First-principles data

[DFT-r2SCAN] VPa2S5 in C2/c: bulk modulus B_0 = 84 GPa
[DFT-r2SCAN] ScNi4Sn in F-43m: bulk modulus B_0 = 167 GPa
[r2SCAN+rVV10] MgBaF4 in Cmc2_1: bulk modulus B_0 = 61 GPa [experiment: bulk modulus = 60.65 GPa (orthorhombic, 293 K, adiabatic, Hill average of single-crystal constants, ultrasonic pulse)]
[DFT-r2SCAN] In4IrLaLi in P4/mmm: bulk modulus B_0 = 68 GPa
[DFT-r2SCAN] Al2RuFe in Fm-3m, nonmagnetic calculation: bulk modulus B_0 = 208 GPa
[DFT-r2SCAN] SnHfGd in Pnma: bulk modulus B_0 = 82 GPa
[DFT-r2SCAN] NbTi2B6 in P6/mmm: bulk modulus B_0 = 274 GPa
[DFT-r2SCAN] Na2CeF6 in P321: bulk modulus B_0 = 58 GPa
[DFT-r2SCAN] AlSc2 in P6_3/mmc: bulk modulus B_0 = 74 GPa
[DFT-r2SCAN] RuYGe in P-62m: bulk modulus B_0 = 135 GPa
[DFT-r2SCAN] PtMgGe in F-43m: bulk modulus B_0 = 110 GPa
[DFT-r2SCAN] Ga2K in Imma: bulk modulus B_0 = 27 GPa
[DFT-r2SCAN] TiCdCs2Te4 in I-42m: bulk modulus B_0 = 17 GPa
[DFT-r2SCAN] PdCs2F6 in Fm-3m: bulk modulus B_0 = 18 GPa
[r2SCAN+U] Co2SiO4 in Fd-3m: bulk modulus B_0 = 211 GPa [experiment: bulk modulus = 210 GPa (γ (spinel), 298 K, fitted together with K' = 3.1)]
[DFT-r2SCAN] SnGe2O6 in P42/mnm: bulk modulus B_0 = 234 GPa
[DFT-PBE] GaCoNd in Pnma: bulk modulus B_0 = 85 GPa
[r2SCAN+U] MnBeO3 in C2/m: bulk modulus B_0 = 200 GPa
[DFT-r2SCAN] Cr3Al2Fe3O12 in R3: bulk modulus B_0 = 229 GPa
[r2SCAN+rVV10] TaAgRb2S4 in Fddd: bulk modulus B_0 = 20 GPa
[DFT-r2SCAN] Y2LuAs3 in P-3m1: bulk modulus B_0 = 83 GPa
[DFT-r2SCAN] CrHfC in P4/nmm: bulk modulus B_0 = 164 GPa
[DFT-r2SCAN] thortveitite-type In2Si2O7: bulk modulus B_0 = 171 GPa
[DFT-r2SCAN] ZrCuSiAs-type ZnLaAsO: bulk modulus B_0 = 75 GPa